Computed values

We ran optB88-vdW//rev-vdW-DF2 on Rh(CH₂CHCH₂)(CO) adsorbate on Si-terminated RhSi(011) with the MnP structure (lattice axes b < a < c) (remark: the same calculation in rev-vdW-DF2 missed its lab check) and found that its formation energy relative to Rh(s), CH₄(g), H₂O(g) and H₂(g) is 3.01 eV.

We ran ωB97M-V//ωB97X-D3(BJ) on the gas-phase dissociative ionization e⁻ + AlMe2(NMe3) → AlMe(NMe3) + CH3⁺ + 2 e⁻ (remark: not checked against measurements) and found that its thermochemical threshold at 0 K is 11.94 eV.